Simulation summary

Q: What does DFT (LDA) give for WTaSe4 in #187?
A: The density of states within about 0.2 eV of the Fermi level is 0.434 states/eV per atom.

Q: What does WC give for Ba2TiRuO6 in #123 (-1% biaxial strain in the (001) plane) (remark: doubtful)?
A: The largest spin moment on one atom is 0.000 μB.

Task: estimate the DFT (PBEsol) result for an ultrathin sheet of Ge2WCrTe6 (+1.2% biaxial strain in its plane).
Answer: mean distance to the nearest neighbour 2.606 Å, height between the outermost atoms 3.379 Å, shortest distance from W to its first shell of neighbours 2.754 Å and longest distance from W to its first shell of neighbours 2.754 Å

Task: estimate the DFT (PBEsol) result for o-hafnium(IV) oxide in #29 (-2% uniaxial strain along [100]).
Answer: mean electron mass 1.92 electron masses